Relaxed structures from a DFT study of the Zn vacancy at the threading screw (c-type) dislocation in ZnO (P63mc)

They can include metastable forms and reference structures, such as a clean host or a free molecule. Learned potentials proposed many of the starting structures, and made any amorphous part.

The defect in the dipole's cell (O336Zn335, charge +1, net moment 1 μB), relaxed in r2SCAN:
671
Lattice="17.7143 -19.567 2.6031 20.9673 19.567 -2.603 0 0 10.4225" pbc="T T T"
O 27.65 12.103 -1.47
O 16.466 14.899 -1.456
O 18.044 12.119 -1.416
O 21.236 12.122 -1.269
O 24.451 12.109 -1.287
O 19.622 14.959 -1.188
Zn 14.758 10.256 -1.069
O 22.84 14.942 -1.114
Zn 16.401 7.49 -0.851
Zn 27.703 10.226 -0.882
Zn 16.384 13.015 -0.887
O 21.21 17.763 -0.872
Zn 18.008 10.25 -0.798
Zn 19.622 7.443 -0.655
Zn 26.119 7.403 -0.725
Zn 21.237 10.242 -0.671
Zn 24.481 10.227 -0.696
Zn 26.09 13.034 -0.695
Zn 19.612 13.054 -0.665
Zn 18.005 4.657 -0.563
Zn 22.87 7.434 -0.609
Zn 22.852 13.036 -0.599
Zn 17.98 15.85 -0.594
Zn 24.523 4.627 -0.467
Zn 21.255 4.652 -0.443
Zn 21.226 15.837 -0.431
Zn 26.247 1.843 -0.228
Zn 19.649 1.882 -0.204
Zn 22.912 1.87 -0.165
O 31.994 1.811 -0.064
O 5.112 4.657 -0.117
Zn 17.95 -0.888 0.123
Zn 21.214 -0.896 0.136
Zn 1.839 0.908 0.068
Zn 5.094 0.898 0.083
Zn 33.82 0.944 0.135
Zn 37.235 0.909 0.084
O 8.298 4.781 0.084
Zn 14.61 -0.886 0.198
Zn 24.469 -0.882 0.212
Zn 8.3 0.855 0.188
O 9.763 2.129 0.173
O 33.935 4.582 0.21
Zn 27.721 -0.838 0.384
O 9.992 7.471 0.422
Zn 16.344 -3.665 0.533
Zn 6.718 3.673 0.495
O 11.453 -4.651 0.628
Zn 26.044 -3.66 0.62
O 11.649 4.654 0.606
O 11.598 10.279 0.573
O 30.965 -4.618 0.706
Zn 11.539 1.545 0.757
O 30.765 4.624 0.778
O 13.217 7.477 0.79
Zn 13.131 -3.593 0.869
Zn 32.403 3.524 0.919
Zn 9.826 3.927 0.922
Zn 8.279 6.586 0.856
O 14.813 10.286 0.914
Zn 27.616 -6.536 0.967
Zn 30.874 -1.556 1.043
O 29.242 7.429 0.973
O 8.276 -4.623 1.099
Zn 29.172 -3.847 1.058
O 32.729 -1.923 1.06
O 13.449 1.998 1.091
O 14.842 4.703 1.146
O 16.434 7.476 1.13
O 27.635 10.229 1.097
O 16.41 13.106 1.093
O 9.952 -1.714 1.204
Zn 11.54 6.532 1.22
O 18.027 10.283 1.183
Zn 11.562 -6.504 1.254
Zn 30.866 -6.509 1.33
O 27.679 4.57 1.302
O 19.627 7.438 1.327
O 26.057 7.407 1.257
O 21.231 10.262 1.311
O 24.444 10.252 1.286
O 19.622 13.097 1.316
O 26.038 13.082 1.288
Zn 9.95 -9.335 1.407
O 5.095 -4.626 1.405
O 18.008 4.613 1.419
Zn 30.917 6.481 1.395
O 22.846 7.43 1.373
Zn 13.14 9.346 1.387
O 22.832 13.078 1.382
O 18.005 15.915 1.389
Zn 9.969 -3.692 1.515
O 21.237 4.613 1.54
O 24.47 4.6 1.517
Zn 14.742 12.145 1.537
O 21.219 15.894 1.55
Zn 8.347 -6.519 1.628
O 6.701 -1.813 1.578
O 35.692 -1.771 1.623
O 29.389 1.688 1.622
Zn 29.305 9.302 1.576
Zn 32.518 -3.81 1.653
O 3.483 -1.811 1.726
O 16.367 1.774 1.68
Zn 13.152 3.832 1.659
Zn 14.758 6.593 1.659
Zn 16.37 9.354 1.704
O 19.612 1.807 1.78
O 22.865 1.806 1.82
O 26.105 1.795 1.761
Zn 29.349 3.696 1.808
Zn 27.712 6.487 1.792
Zn 26.072 9.288 1.841
Zn 17.978 12.139 1.824
Zn 27.664 12.073 1.767
Zn 16.343 14.938 1.796
Zn 17.98 6.523 1.915
Zn 19.6 9.323 1.899
Zn 22.841 9.316 1.95
Zn 24.455 12.109 1.945
Zn 6.753 -3.744 2.006
Zn 16.343 3.728 2.008
Zn 21.224 6.523 2.039
Zn 24.468 6.512 2.01
Zn 21.213 12.119 1.963
Zn 19.585 14.923 2.048
O 17.933 -0.99 2.108
O 21.211 -0.976 2.12
O 1.85 0.985 2.053
O 5.119 0.988 2.073
O 37.254 0.994 2.069
Zn 22.83 14.906 2.118
Zn 3.502 -3.736 2.163
O 14.57 -1.047 2.235
O 24.482 -0.971 2.197
Zn 34.041 -0.927 2.238
O 8.347 1.017 2.19
O 33.887 1.064 2.151
Zn 19.596 3.737 2.206
Zn 26.105 3.736 2.169
Zn 8.253 -0.921 2.275
Zn 11.054 -0.64 2.267
Zn 14.642 0.961 2.295
Zn 22.85 3.734 2.251
O 19.559 -14.92 2.425
O 19.575 -3.753 2.391
O 22.834 -3.743 2.431
Zn 5.111 -0.954 2.43
O 27.756 -0.992 2.379
Zn 37.308 -0.948 2.439
Zn 21.201 17.692 2.361
O 16.273 -14.934 2.515
O 16.321 -3.757 2.513
Zn 1.871 -0.947 2.463
Zn 17.973 0.951 2.477
Zn 21.226 0.956 2.532
Zn 27.647 0.973 2.549
O 6.744 3.765 2.487
O 17.938 -12.146 2.627
O 21.196 -12.121 2.599
O 19.574 -9.333 2.645
O 17.954 -6.54 2.621
O 21.2 -6.526 2.576
O 26.089 -3.733 2.606
Zn 24.476 0.969 2.567
O 24.421 -12.069 2.723
O 22.815 -9.302 2.683
O 24.456 -6.518 2.687
Zn 30.447 0.618 2.678
O 11.541 1.124 2.7
O 14.674 -12.16 2.82
O 16.329 -9.364 2.76
O 14.719 -6.583 2.825
Zn 19.57 -1.829 2.827
Zn 3.484 1.831 2.787
Zn 35.653 1.811 2.843
O 8.348 6.581 2.834
O 26.075 -9.311 2.874
O 27.688 -6.52 2.948
O 13.078 -3.802 2.858
Zn 16.297 -1.809 2.867
Zn 22.825 -1.822 2.871
O 30.921 -1.177 2.943
Zn 6.708 1.832 2.905
O 32.375 3.707 2.922
O 9.95 3.861 2.876
Zn 17.943 -15.884 2.989
Zn 21.191 -15.884 2.978
O 13.093 -9.337 3.03
O 29.286 -3.762 3.025
Zn 26.061 -1.808 3.019
Zn 14.689 -15.902 3.15
Zn 17.969 -4.632 3.135
Zn 21.194 -4.624 3.092
Zn 5.09 4.638 3.102
Zn 19.582 -13.088 3.174
Zn 22.805 -13.078 3.226
O 11.458 -12.138 3.156
Zn 19.588 -7.45 3.239
O 11.487 -6.517 3.236
Zn 24.422 -4.617 3.198
Zn 9.815 1.929 3.216
O 11.603 6.51 3.205
Zn 16.347 -13.102 3.279
Zn 17.98 -10.288 3.302
Zn 21.196 -10.263 3.268
Zn 22.804 -7.425 3.276
O 30.925 -6.474 3.311
Zn 14.773 -4.682 3.327
Zn 24.402 -10.223 3.393
O 9.881 -9.326 3.387
Zn 16.383 -7.482 3.356
Zn 13.194 -1.937 3.417
Zn 32.659 1.878 3.444
Zn 34.08 4.623 3.398
Zn 8.251 4.691 3.387
O 30.847 6.468 3.379
O 13.205 9.317 3.368
Zn 13.115 -13.134 3.538
Zn 14.752 -10.296 3.49
Zn 26.017 -7.439 3.467
Zn 27.587 -4.648 3.51
O 9.764 -3.839 3.486
Zn 29.142 -1.879 3.494
O 14.803 12.148 3.516
Zn 27.643 -10.23 3.65
O 8.248 -6.555 3.61
O 32.526 -3.629 3.618
O 13.148 3.596 3.63
O 14.793 6.473 3.636
Zn 9.926 7.462 3.639
O 29.246 9.281 3.558
Zn 13.162 -7.464 3.656
O 16.407 9.308 3.683
O 27.627 12.089 3.748
Zn 11.55 -10.28 3.816
Zn 29.248 -7.419 3.772
Zn 11.542 -4.628 3.824
O 29.224 3.648 3.778
O 27.648 6.455 3.777
O 26.036 9.276 3.822
Zn 11.54 10.285 3.805
O 18 12.148 3.804
O 16.367 15.01 3.772
Zn 30.834 -4.621 3.932
Zn 11.478 4.65 3.859
O 18.009 6.475 3.896
O 19.616 9.305 3.879
O 22.832 9.299 3.93
O 21.217 12.132 3.944
O 24.437 12.123 3.927
Zn 9.948 -7.464 4.028
O 6.674 -3.651 3.996
O 11.346 -1.378 3.977
O 16.385 3.655 3.987
Zn 30.928 4.617 3.996
O 21.228 6.484 4.019
O 24.443 6.467 3.991
Zn 13.126 7.457 4.036
O 19.587 14.972 4.031
O 3.462 -3.675 4.144
Zn 14.749 10.273 4.143
O 22.825 14.953 4.1
O 34.077 -0.817 4.233
O 19.612 3.682 4.186
O 22.843 3.677 4.232
O 26.067 3.652 4.152
Zn 29.313 7.426 4.196
Zn 32.346 -1.797 4.333
O 8.175 -0.791 4.257
O 14.629 0.847 4.297
Zn 12.789 1.735 4.346
Zn 14.697 4.62 4.337
Zn 27.688 10.215 4.34
Zn 16.345 13.098 4.305
O 21.182 17.77 4.345
Zn 8.27 -4.765 4.378
Zn 9.555 -2.141 4.354
O 1.846 -0.884 4.445
O 5.052 -0.874 4.411
O 37.301 -0.879 4.419
Zn 16.356 7.448 4.355
Zn 17.976 10.264 4.407
O 17.96 0.897 4.456
O 21.227 0.904 4.514
O 24.483 0.903 4.548
O 27.699 0.886 4.505
O 30.974 1.002 4.482
Zn 26.086 7.43 4.496
Zn 21.217 10.249 4.542
Zn 24.462 10.242 4.519
Zn 26.079 13.047 4.519
Zn 19.588 13.06 4.548
Zn 5.098 -4.658 4.631
Zn 17.952 4.647 4.65
Zn 27.712 4.662 4.565
Zn 19.593 7.448 4.553
Zn 22.844 7.446 4.605
Zn 22.836 13.045 4.616
Zn 17.94 15.866 4.626
Zn 24.471 4.65 4.75
O 19.606 -1.87 4.81
Zn 35.654 -1.874 4.822
O 3.513 1.882 4.77
Zn 16.258 1.862 4.808
O 35.69 1.878 4.83
Zn 21.218 4.659 4.768
Zn 21.204 15.842 4.782
Zn 6.669 -1.87 4.898
O 16.357 -1.874 4.857
O 22.868 -1.864 4.853
O 6.808 1.871 4.891
Zn 29.276 2.03 4.853
O 17.933 -15.809 4.971
O 21.2 -15.81 4.961
Zn 3.464 -1.878 4.965
O 26.154 -1.838 5.007
Zn 19.577 1.88 4.999
O 14.663 -15.813 5.132
O 17.966 -4.653 5.117
O 21.225 -4.644 5.073
O 10.131 1.897 5.147
Zn 22.844 1.882 5.057
Zn 26.099 1.896 5.069
O 5.145 4.653 5.087
O 19.584 -13.036 5.154
O 22.832 -13.019 5.208
O 21.214 -10.232 5.249
O 19.594 -7.445 5.219
O 24.497 -4.628 5.182
O 16.326 -13.046 5.259
O 17.974 -10.265 5.281
O 16.373 -7.5 5.336
O 22.848 -7.421 5.256
O 14.787 -4.776 5.308
Zn 17.983 -0.884 5.329
Zn 21.221 -0.891 5.348
Zn 1.885 0.908 5.285
Zn 5.143 0.899 5.302
Zn 37.334 0.896 5.305
Zn 17.944 -17.735 5.388
O 24.458 -10.205 5.372
O 26.104 -7.415 5.446
O 13.324 -2.122 5.394
O 29.456 -1.679 5.441
Zn 24.466 -0.877 5.421
Zn 14.781 -0.842 5.412
Zn 34.188 0.788 5.419
Zn 8.485 0.896 5.393
O 32.735 2.079 5.355
O 8.405 4.665 5.359
O 34.049 4.697 5.386
O 13.081 -13.051 5.519
O 14.715 -10.262 5.472
O 27.758 -4.583 5.482
O 27.706 -10.227 5.629
O 13.094 -7.469 5.64
Zn 19.595 -3.676 5.623
Zn 27.687 -0.777 5.633
O 10.008 7.464 5.621
Zn 16.335 -14.954 5.748
Zn 19.574 -14.942 5.654
Zn 16.362 -3.664 5.724
Zn 22.831 -3.674 5.661
Zn 6.74 3.673 5.724
Zn 21.194 -12.118 5.829
O 11.487 -10.276 5.798
O 29.332 -7.416 5.752
Zn 17.984 -6.489 5.846
Zn 21.204 -6.479 5.809
O 11.44 -4.649 5.824
O 11.639 4.653 5.833
O 11.601 10.279 5.786
Zn 17.976 -12.146 5.858
Zn 19.59 -9.306 5.875
Zn 22.805 -9.282 5.919
Zn 24.437 -6.467 5.92
O 30.939 -4.58 5.904
Zn 26.058 -3.637 5.853
Zn 14.753 -12.144 6.039
Zn 24.396 -12.084 5.968
Zn 16.384 -9.351 5.993
O 9.873 -7.474 6.013
Zn 11.549 -1.538 5.973
O 30.792 4.638 5.985
O 13.208 7.461 6.014
Zn 26.041 -9.282 6.104
Zn 14.806 -6.582 6.075
Zn 13.26 -3.92 6.144
Zn 9.959 3.599 6.07
Zn 8.334 6.507 6.051
O 14.81 10.283 6.123
Zn 27.664 -6.448 6.172
Zn 29.287 -3.538 6.204
Zn 30.762 -0.262 6.153
Zn 32.528 3.794 6.227
O 29.237 7.447 6.177
Zn 13.158 -9.335 6.26
O 9.641 -1.992 6.3
O 32.359 -1.615 6.331
O 14.82 4.623 6.311
O 16.418 7.454 6.334
O 27.648 10.267 6.318
O 16.419 13.098 6.287
Zn 11.556 -12.142 6.397
Zn 11.549 -6.527 6.439
O 8.249 -4.699 6.356
O 13.14 1.719 6.42
O 18.024 10.273 6.387
O 27.722 4.58 6.546
Zn 11.528 6.507 6.456
O 19.63 7.439 6.536
O 26.07 7.417 6.478
O 21.235 10.266 6.523
O 24.451 10.259 6.5
O 19.622 13.105 6.528
O 26.052 13.097 6.499
Zn 9.95 -9.341 6.617
Zn 30.855 -6.447 6.554
O 5.085 -4.612 6.613
O 18.011 4.621 6.635
Zn 30.909 6.508 6.598
O 22.855 7.429 6.587
Zn 13.143 9.335 6.595
O 22.839 13.083 6.595
O 18.005 15.953 6.611
O 29.321 1.743 6.729
Zn 13.124 3.697 6.726
O 24.496 4.59 6.733
Zn 14.748 12.146 6.734
Zn 32.403 -3.567 6.764
O 35.625 -1.76 6.813
O 16.397 1.818 6.808
O 21.251 4.613 6.752
Zn 14.747 6.521 6.831
Zn 29.308 9.318 6.79
O 21.228 15.9 6.76
Zn 8.332 -6.588 6.877
Zn 9.937 -3.826 6.872
O 3.476 -1.801 6.948
O 6.722 -1.767 6.873
Zn 16.365 9.336 6.903
O 19.624 1.814 6.984
O 22.885 1.802 7.04
O 26.169 1.757 7.046
Zn 27.723 6.496 7.025
Zn 17.983 12.13 7.026
Zn 16.368 14.919 6.984
Zn 29.4 3.651 7.07
Zn 17.979 6.532 7.124
Zn 19.602 9.324 7.106
Zn 26.086 9.307 7.054
Zn 6.746 -3.721 7.207
Zn 16.344 3.751 7.228
Zn 21.229 6.524 7.248
Zn 24.479 6.508 7.222
Zn 22.847 9.319 7.16
Zn 21.217 12.127 7.172
Zn 24.469 12.12 7.154
O 17.964 -0.977 7.318
O 21.227 -0.972 7.332
O 1.864 0.987 7.269
O 5.149 1 7.288
O 37.267 0.999 7.29
Zn 19.585 14.937 7.253
Zn 22.843 14.915 7.326
O 17.965 -17.681 7.371
Zn 3.493 -3.73 7.382
O 14.736 -1.008 7.416
O 24.492 -0.98 7.403
Zn 33.95 -0.927 7.41
O 34.028 1.036 7.382
O 8.519 1.056 7.431
Zn 19.605 3.742 7.411
Zn 26.14 3.714 7.379
Zn 8.444 -0.951 7.495
Zn 12.043 0.642 7.483
Zn 14.844 0.929 7.5
Zn 22.867 3.733 7.466
O 19.584 -14.916 7.635
O 19.59 -3.748 7.605
O 22.843 -3.746 7.641
O 27.775 -0.981 7.621
Zn 37.258 -0.946 7.64
Zn 21.216 17.704 7.565
O 16.31 -14.925 7.73
O 16.338 -3.755 7.716
Zn 1.852 -0.946 7.678
Zn 5.112 -0.941 7.657
Zn 17.987 0.965 7.674
Zn 21.238 0.96 7.743
O 6.759 3.763 7.705
O 17.956 -12.14 7.839
O 21.216 -12.125 7.811
O 17.965 -6.541 7.829
O 21.211 -6.532 7.788
O 26.092 -3.725 7.83
Zn 24.514 0.962 7.78
Zn 27.888 1.016 7.806
O 24.464 -12.109 7.945
O 19.586 -9.334 7.856
O 22.833 -9.317 7.897
O 24.462 -6.519 7.899
O 11.545 -1.118 7.919
O 14.711 -12.119 8.022
O 16.345 -9.351 7.973
Zn 19.593 -1.824 8.045
Zn 3.504 1.835 7.994
O 8.361 6.582 8.028
O 26.085 -9.312 8.083
O 14.739 -6.572 8.053
O 27.703 -6.507 8.149
O 13.137 -3.852 8.097
Zn 16.374 -1.823 8.139
Zn 22.839 -1.823 8.084
O 30.965 0.33 8.072
Zn 6.786 1.814 8.056
Zn 35.67 1.804 8.132
O 10.01 3.806 8.06
Zn 17.969 -15.881 8.205
Zn 21.215 -15.88 8.189
O 13.098 -9.325 8.241
O 29.343 -3.687 8.187
Zn 26.082 -1.793 8.235
O 32.414 3.658 8.177
Zn 17.986 -4.635 8.337
Zn 21.207 -4.628 8.303
Zn 5.105 4.627 8.323
Zn 14.726 -15.911 8.354
Zn 19.597 -13.086 8.388
Zn 22.824 -13.084 8.441
O 11.473 -12.121 8.38
Zn 19.597 -7.452 8.45
O 11.486 -6.5 8.423
Zn 24.433 -4.619 8.414
Zn 13.271 -1.921 8.441
Zn 32.41 1.707 8.364
O 11.601 6.518 8.439
Zn 16.362 -13.094 8.488
Zn 17.991 -10.285 8.517
Zn 21.208 -10.267 8.48
Zn 22.817 -7.436 8.486
O 30.922 -6.456 8.539
Zn 8.31 4.68 8.525
Zn 24.426 -10.249 8.597
O 9.881 -9.302 8.599
Zn 16.402 -7.478 8.583
Zn 14.833 -4.684 8.612
Zn 29.25 -1.794 8.634
Zn 9.896 1.942 8.619
O 30.851 6.445 8.581
O 13.207 9.324 8.576
Zn 14.766 -10.266 8.709
Zn 26.036 -7.432 8.664
Zn 27.653 -4.61 8.653
O 13.331 3.843 8.698
Zn 34.108 4.575 8.65
O 14.825 12.125 8.717
Zn 13.165 -13.057 8.775
O 32.553 -3.652 8.76
O 9.942 -3.588 8.842
O 14.846 6.557 8.814
O 29.255 9.267 8.77
Zn 27.648 -10.242 8.857
Zn 13.162 -7.451 8.857
O 8.297 -6.465 8.853
Zn 9.923 7.456 8.859
O 16.431 9.331 8.884
Zn 11.551 -10.257 9.03
Zn 29.25 -7.417 8.979
O 30.986 -0.872 8.966
Zn 11.549 4.628 9.029
O 27.684 6.399 9.007
O 26.058 9.259 9.034
Zn 11.535 10.265 9.014
Zn 11.61 -4.641 9.077
Zn 30.846 -4.589 9.13
O 29.341 3.483 9.064
O 18.031 6.482 9.107
O 19.639 9.294 9.087
O 22.849 9.288 9.14
O 6.709 -3.645 9.186
O 11.748 1.39 9.187
O 16.426 3.656 9.22
Zn 30.962 4.602 9.21
O 21.25 6.476 9.228
O 24.467 6.45 9.2
Zn 13.143 7.462 9.227
Zn 9.964 -7.443 9.26
O 3.486 -3.673 9.36
O 34.163 -0.721 9.428
O 26.116 3.626 9.358
O 19.649 3.678 9.393
O 22.879 3.669 9.444
Zn 29.328 7.414 9.417
Zn 8.392 -4.612 9.548
Zn 32.652 -1.892 9.5
O 8.459 -0.834 9.497
O 14.926 0.799 9.482
Zn 6.736 -7.438 9.577
Zn 10.292 -1.726 9.553
O 5.134 -0.884 9.635
O 37.325 -0.861 9.62
Zn 13.542 2.147 9.57
Zn 14.826 4.769 9.591
O 1.876 -0.887 9.657
O 18.056 0.885 9.656
O 21.284 0.898 9.724
Zn 27.808 4.565 9.739
Zn 5.139 -4.638 9.843
O 24.563 0.894 9.762
O 27.97 0.875 9.797
Zn 6.83 -1.851 10.002
O 19.587 -1.869 10.028
Zn 29.794 1.778 10.036
O 3.47 1.88 9.978
O 6.726 1.884 10.046
O 16.287 -1.862 10.125
O 22.866 -1.864 10.068
Zn 35.676 -1.822 10.058
Zn 16.431 1.877 10.128
O 35.528 1.866 10.119
O 17.947 -15.811 10.186
O 21.211 -15.806 10.17
Zn 3.514 -1.868 10.164
O 26.147 -1.85 10.223
O 14.686 -15.827 10.341
O 17.939 -4.649 10.321
O 21.208 -4.643 10.284
O 19.58 -13.031 10.367
O 22.829 -13.03 10.421
O 19.576 -7.441 10.431
O 24.47 -4.639 10.396
O 12.965 -1.888 10.372
O 16.325 -13.042 10.469
O 17.957 -10.25 10.496
O 21.203 -10.234 10.46
O 22.829 -7.428 10.466
Zn 17.953 -17.738 10.608
O 24.442 -10.223 10.575
O 16.331 -7.462 10.561
O 26.062 -7.459 10.645
O 14.683 -4.661 10.583
O 27.671 -4.708 10.638
O 29.286 -2.042 10.64
O 14.707 -10.266 10.689
O 13.087 -13.088 10.755
O 27.699 -10.236 10.84
O 13.079 -7.463 10.839
Zn 19.576 -3.679 10.833
Zn 19.585 -14.939 10.865
Zn 22.815 -3.676 10.872
Zn 16.346 -14.951 10.95
Zn 21.196 -12.12 11.04
O 11.487 -10.281 11.01
O 29.32 -7.435 10.964
Zn 21.192 -6.48 11.018
Zn 17.972 -12.135 11.068
Zn 19.582 -9.303 11.087
Zn 22.799 -9.289 11.125
Zn 17.969 -6.483 11.064
Zn 24.421 -6.479 11.127
Zn 24.403 -12.104 11.166
Zn 16.365 -9.324 11.205
O 9.885 -7.464 11.238
Zn 14.753 -12.148 11.262
Zn 26.021 -9.316 11.314
Zn 14.751 -6.504 11.272
Zn 13.153 -9.323 11.472
Zn 11.557 -12.149 11.599
O 17.903 -17.69 12.592
